Calculated properties

hexagonal Hg3AsS4Cl (P63mc) was studied in AM05, where its lattice constant a equals 7.435 Å and its lattice constant c equals 9.828 Å. When it is measured, a = 7.451, c = 9.003 Å (hexagonal).
MgZn2-type GdRu2 was studied in PBE0, where its magnetic moment equals 1.90 μB/atom. Experiment gives GdRu2 (P63/mmc) a saturation moment per atom of 2.1 μB (MgZn2 type, 0 K).